| compound | symmetry | theory | result |
|---|---|---|---|
| Cu2SbAs | Amm2 | r2SCAN meta-GGA | mean Bader effective charge Q_B of Cu 0.06 e; mean Bader effective charge Q_B of Sb 0.18 e; mean Bader effective charge Q_B of As -0.30 e |
| ZrAg4S4 | I-42m | r2SCAN meta-GGA | bulk modulus B 47 GPa |